Calculated properties

crystal  symmetry  case  method  remark  result
BaPd2Au  R-3m  (11-20) face, 9.2 Å film  SCAN+rVV10  doubtful: it includes the strain energy of another functional's geometry  surface energy 1.11 J/m²
LaCo4B  P6/mmm  point defect Gd_{La} (18-fold site), 1 in 6  r2SCAN  -  density of states within about 0.4 eV of the Fermi level 0.794 states/eV per atom; spin polarisation near the Fermi level -54.73 %; net spin moment of the cell 31.41 μB; largest spin moment on one atom 6.802 μB
NbRhNi2  Pmmn  (001) face, 9.2 Å film  SOGGA  -  computed band gap 0.00 eV
Cs2WO2F4  C2/m  (010) face, 6.1 Å film  r2SCAN+rVV10  doubtful: it includes the strain energy of another functional's geometry  surface energy 0.29 J/m²
SrRh2Ga2  P4/nmm  (100) surface, 4.3 Å film  r2SCAN  -  mean distance to the nearest neighbour 2.527 Å; distance between the film's outermost nuclei 2.759 Å; shortest distance between two atoms 2.366 Å
Sn3Ge5Se5Te3  Pm  -  rVV10  -  lattice constant a 9.268 Å; lattice constant b 4.173 Å; lattice constant c 11.81 Å
Y3Ag2Al7  C2/m  point defect Ni_{Al} (6-fold site), 1 in 21  GAM  -  density of states within about 0.4 eV of the Fermi level 0.446 states/eV per atom
CaPtSiGe2  I4mm  point defect Cd_{Ca}, 1 in 5  PET-MAD-S 1.6 (machine-learned potential)  -  substitution energy 3.34 eV
Si6C  R3m  point defect S_{C} (site 1 of 2), 1 in 8  HSE06  -  density of states within about 0.4 eV of the Fermi level 0.024 states/eV per atom
RhPdAs  -  (100) thin film, about 8 Å thick (on the ordered crystal's own axes), with Cu for the outermost Rh  PBEsol+DMFT  -  largest lasting moment of a d shell in the paramagnet 0.058 μB; largest instantaneous moment of a d shell 1.197 μB; mass enhancement of the quasiparticles 1.050
Li2CaAg2P2  R-3m  (10-11) face, 3.6 Å film  HSE12  -  computed smallest direct gap 0.741 eV
CdHgZn2Sn4Sb8  C2  -  HSE06  -  density of states within about 0.4 eV of the Fermi level 0.094 states/eV per atom
Hf2CuGe  P21/m  (010) face, 7.5 Å film  r2SCAN  -  computed band gap 0.00 eV
Ti3Pd3Ge2Si  P-62m  (10-10) surface, 5.7 Å film  HSE06  -  density of states within about 0.2 eV of the Fermi level 0.587 states/eV per atom
Ir2CoPt  P4mm  -  OFR2  doubtful  magnetic moment 0.36 μB per atom
Rh5Ge3  -  (100) film, about 14 Å thick, with Au for the outermost Rh  PBEsol  -  density of states within about 0.2 eV of the Fermi level 0.532 states/eV per atom
Sr2Cu  Pnma  (010) face, 4.3 Å film  r2SCAN  -  work function 2.50 eV
MgZrNi2  Amm2  (010) face, 10.1 Å film  r2SCAN+rVV10  -  work function 3.84 eV
Co5Ni6Cu  Cmmm  point defect Ga_{Co} (site 2 of 3), 1 in 15  r2SCAN  -  density of states within about 0.4 eV of the Fermi level 0.835 states/eV per atom; spin polarisation near the Fermi level -65.89 %; net spin moment of the cell 37.68 μB; largest spin moment on one atom 2.021 μB
Y4PtAl3  Pmm2  point defect Ir_{Pt}, 1 in 4  optB88-vdW  -  density of states within about 0.4 eV of the Fermi level 0.877 states/eV per atom
Mg2BiN  R-3m  -  PET-MAD-S 1.6 (machine-learned potential)  without LO-TO splitting  highest zone-center phonon 441 cm⁻¹
MgZnCdSe2Te  Cmc21  -  MACE-MPA-0 (machine-learned potential)  -  formation energy -0.80 eV per atom
Cu2HfSe3  C2/m  -  MACE-MPA-0 (machine-learned potential)  -  bulk modulus 42 GPa
PtAgCu2  I4/mmm  -  PBEsol  -  formation energy -0.04 eV per atom